Computed values

Within r2SCAN+rVV10, a (001)-oriented BaTiO3/BaZrO3 perovskite superlattice (1:1 layering, zero stress, Amm2) (remark: not checked against measurements) is found to have a maximum displacement d_max of O from its ideal site of 0.10 Å.